Calculated properties

| Crystal | System | Theory | Remark | Shortest O–Ta bond length [Å] | Length of the longest oxygen–tantalum bond [Å] | O(surface)-Ti(adsorbate) bond distance [Å] |
|---|---|---|---|---|---|---|
| amorphous Ta₂O₅ with 4.7 OH groups/nm² | surface O atom (bonded to 2 Ta, and to Ti of the adsorbate; 2.6 Å below the adsorbate-free surface's top heavy atom) beside the adsorbed product of the step O-H* + Ti(NMe2)4 → O-Ti(NMe2)3* + HNMe2, coverage 0.79 per nm² | r2SCAN+rVV10 | one small patch, and a learned potential made the glass; the surface is metastable, as it has a lower form; the product may have lower forms | 1.81 | 2.18 | 2.66 |